1. ScRh5 (Cmmm): r²SCAN real dielectric function ε_1(633 nm) -17, imaginary part of the dielectric constant at a wavelength of 633 nm 33
2. C₁₆H₁₈ (C2/c): r²SCAN+rVV10 mean net atomic charge of C from Bader analysis -0.01 e, mean net atomic charge of H from Bader analysis 0.01 e
3. Ba₂Ag₁₂In₇ (P6̄): r²SCAN product of resistivity and electron mean free path along the least favourable axis 36.4 ×10⁻¹⁶ Ω m²
4. ordered MgHf₀.₅Zr₀.₅ (P2₁/m): r²SCAN real dielectric function ε_1(633 nm) -4.0, imaginary part of the dielectric constant at a wavelength of 633 nm 28